DFT results

r2SCAN+rVV10 run on Lu-doped wurtzite AlN with Lu on 8.33% of cation sites, (0001) film, +3% biaxial strain, one Al₄₄Lu₄N₄₈ SQS (remark: not checked against measurements) finished: longitudinal acoustic velocity along c (open circuit) = 8.91 km s⁻¹
DFT-LDA run on GaN (wurtzite), Ca content 33.3% and Nb content 16.7% of cation sites, no applied stress, one SQS realization with cell contents Ga₂₄Ca₁₆Nb₈N₄₈ (remark: not checked against measurements) finished: longitudinal acoustic velocity along c (open circuit) = 5.60 km s⁻¹
r2SCAN meta-GGA run on wurtzite AlN with Zn on 12.5% of the cation sites and Zr on 12.5% of the cation sites, stress-free, one quasi-random Al36Zn6Zr6N48 cell finished: longitudinal acoustic velocity along c (open circuit) = 8.81 km s⁻¹
r2SCAN meta-GGA run on B-doped wurtzite AlN with B on 8.33% of cation sites, (0001) film, -1% biaxial strain, one Al₄₄B₄N₄₈ SQS (remark: not checked against measurements) finished: longitudinal acoustic velocity along c (open circuit) = 11.40 km s⁻¹
DFT (PBEsol) run on wurtzite Al₀.₆₇Sc₀.₃₃N doped with Zn on 6.25% of cation sites and charge-compensated by vacancies on 2.08% of the N sites, no applied stress, one SQS realization with cell contents Al₂₉Sc₁₆Zn₃N₄₇ finished: longitudinal acoustic velocity along c (open circuit) = 8.13 km s⁻¹
r2SCAN+rVV10 run on GaN (wurtzite), Ca content 16.7% and Hf content 16.7% of cation sites, no applied stress, one SQS realization with cell contents Ga₃₂Ca₈Hf₈N₄₈ (remark: not checked against measurements) finished: longitudinal acoustic velocity along c (open circuit) = 6.17 km s⁻¹
HSE06 hybrid DFT run on wurtzite AlN with B on 8.33% of the cation sites and Y on 8.33% of the cation sites, stress-free, one quasi-random Al40B4Y4N48 cell finished: longitudinal acoustic velocity along c (open circuit) = 10.07 km s⁻¹
DFT-LDA run on AlN (wurtzite), Ca content 16.7% and Ti content 16.7% of cation sites, (0001) film, +2% biaxial strain, one Al₃₂Ca₈Ti₈N₄₈ SQS (remark: not checked against measurements) finished: longitudinal acoustic velocity along c (open circuit) = 8.29 km s⁻¹
DFT (PBEsol) run on wurtzite AlN with Sc on 25% of the cation sites, with the dopants confined to every second basal plane, stress-free, Al36Sc12N48 cell finished: longitudinal acoustic velocity along c (open circuit) = 9.21 km s⁻¹
HSE06 hybrid DFT run on columnar-ordered B-substituted wurtzite AlN (B on 16.7% of cation sites, filled columns parallel to the c axis), Al₄₀B₈N₄₈ supercell, zero stress finished: longitudinal acoustic velocity along c (open circuit) = 11.16 km s⁻¹
r2SCAN meta-GGA run on AlN (wurtzite), Ga content 12.5% and Lu content 12.5% of cation sites, no applied stress, one SQS realization with cell contents Al₃₆Ga₆Lu₆N₄₈ finished: longitudinal acoustic velocity along c (open circuit) = 8.40 km s⁻¹
DFT (PBEsol) run on La-doped wurtzite Al₀.₇₅Sc₀.₂₅N with La on 8.33% of cation sites, (0001) film, -3% biaxial strain, one Al₃₂Sc₁₂La₄N₄₈ SQS (remark: not checked against measurements) finished: longitudinal acoustic velocity along c (open circuit) = 8.42 km s⁻¹
r2SCAN+rVV10 run on wurtzite GaN with Mg on 4.17% of the cation sites and O on 4.17% of the anion sites, stress-free, one quasi-random Ga46Mg2N46O2 cell (remark: not checked against measurements) finished: longitudinal acoustic velocity along c (open circuit) = 8.08 km s⁻¹
DFT-LDA run on In-doped wurtzite GaN with In on 16.7% of cation sites, (0001) film, +2% biaxial strain, one Ga₄₀In₈N₄₈ SQS (remark: not checked against measurements) finished: longitudinal acoustic velocity along c (open circuit) = 7.35 km s⁻¹
r2SCAN meta-GGA run on In-doped wurtzite Al₀.₈₃Sc₀.₁₇N with In on 12.5% of cation sites, no applied stress, one SQS realization with cell contents Al₃₄Sc₈In₆N₄₈ finished: longitudinal acoustic velocity along c (open circuit) = 8.87 km s⁻¹
r2SCAN+rVV10 run on wurtzite Al0.67Sc0.33N with Y on 8.33% of the cation sites, (0001) film at 0% biaxial strain, one quasi-random Al28Sc16Y4N48 cell (remark: not checked against measurements) finished: longitudinal acoustic velocity along c (open circuit) = 8.33 km s⁻¹
r2SCAN meta-GGA run on Sc-doped wurtzite AlN with Sc on 45.8% of cation sites, no applied stress, one SQS realization with cell contents Al₂₆Sc₂₂N₄₈ finished: longitudinal acoustic velocity along c (open circuit) = 8.04 km s⁻¹
HSE06 hybrid DFT run on Be-doped wurtzite ZnO with Be on 25% of cation sites, no applied stress, one SQS realization with cell contents Zn₃₆Be₁₂O₄₈ (remark: not checked against measurements) finished: longitudinal acoustic velocity along c (open circuit) = 6.67 km s⁻¹
r2SCAN meta-GGA run on Y-doped wurtzite AlN with Y on 33.3% of cation sites, (0001) film, +3% biaxial strain, one Al₃₂Y₁₆N₄₈ SQS (remark: not checked against measurements) finished: longitudinal acoustic velocity along c (open circuit) = 7.84 km s⁻¹
DFT (PBEsol) run on wurtzite AlN with B on 12.5% of the cation sites and Y on 12.5% of the cation sites, stress-free, one quasi-random Al36B6Y6N48 cell finished: longitudinal acoustic velocity along c (open circuit) = 8.15 km s⁻¹
r2SCAN+rVV10 run on AlN (wurtzite), Li content 8.33% and Ta content 8.33% of cation sites, no applied stress, one SQS realization with cell contents Al₄₀Li₄Ta₄N₄₈ finished: longitudinal acoustic velocity along c (open circuit) = 8.39 km s⁻¹
DFT-LDA run on B-doped wurtzite GaN with B on 25% of cation sites, no applied stress, one SQS realization with cell contents Ga₃₆B₁₂N₄₈ (remark: not checked against measurements) finished: longitudinal acoustic velocity along c (open circuit) = 8.49 km s⁻¹
HSE06 hybrid DFT run on wurtzite AlN with Be on 6.25% of the cation sites and compensating vacancies on 2.08% of the N sites, stress-free, one quasi-random Al45Be3N47 cell finished: longitudinal acoustic velocity along c (open circuit) = 10.95 km s⁻¹
DFT-LDA run on wurtzite Al₀.₆₇Sc₀.₃₃N co-doped with Hf on 2.08% of cation sites and C on 2.08% of anion sites, no applied stress, one SQS realization with cell contents Al₃₁Sc₁₆HfCN₄₇ finished: longitudinal acoustic velocity along c (open circuit) = 8.24 km s⁻¹
HSE06 hybrid DFT run on Sc-doped wurtzite GaN with Sc on 37.5% of cation sites, no applied stress, one SQS realization with cell contents Ga₃₀Sc₁₈N₄₈ (remark: not checked against measurements) finished: longitudinal acoustic velocity along c (open circuit) = 7.09 km s⁻¹
r2SCAN meta-GGA run on AlN (wurtzite), Li content 12.5% and Hf content 25% of cation sites, no applied stress, one SQS realization with cell contents Al₃₀Hf₁₂Li₆N₄₈ finished: longitudinal acoustic velocity along c (open circuit) = 6.50 km s⁻¹
r2SCAN+rVV10 run on GaN in the wurtzite structure, (0001)-oriented film, +2% biaxial strain (remark: not checked against measurements) finished: longitudinal acoustic velocity along c (open circuit) = 7.91 km s⁻¹
DFT-LDA run on wurtzite GaN with Mg on 8.33% of the cation sites and Nb on 4.17% of the cation sites, stress-free, one quasi-random Ga42Mg4Nb2N48 cell (remark: not checked against measurements) finished: longitudinal acoustic velocity along c (open circuit) = 7.83 km s⁻¹
r2SCAN+rVV10 run on wurtzite AlN with Mg on 16.7% of the cation sites and Ge on 16.7% of the cation sites, stress-free, one quasi-random Al32Mg8Ge8N48 cell finished: longitudinal acoustic velocity along c (open circuit) = 9.94 km s⁻¹
DFT (PBEsol) run on La-doped wurtzite Al₀.₆₇Sc₀.₃₃N with La on 16.7% of cation sites, no applied stress, one SQS realization with cell contents Al₂₄Sc₁₆La₈N₄₈ finished: longitudinal acoustic velocity along c (open circuit) = 7.10 km s⁻¹
DFT (PBEsol) run on wurtzite Al₀.₆₇Sc₀.₃₃N co-doped with Si on 8.33% of cation sites and C on 8.33% of anion sites, no applied stress, one SQS realization with cell contents Al₂₈Sc₁₆Si₄C₄N₄₄ finished: longitudinal acoustic velocity along c (open circuit) = 8.60 km s⁻¹
DFT (PBEsol) run on wurtzite GaN with Ca on 16.7% of the cation sites and Nb on 8.33% of the cation sites, stress-free, one quasi-random Ga36Ca8Nb4N48 cell (remark: not checked against measurements) finished: longitudinal acoustic velocity along c (open circuit) = 6.76 km s⁻¹